Calculations on the (11-20) surface of SnGe3 [P3m1] (10.4 Å film, hydrogen-capped) with DFT (LDA) yield an electron affinity of 3.7 eV.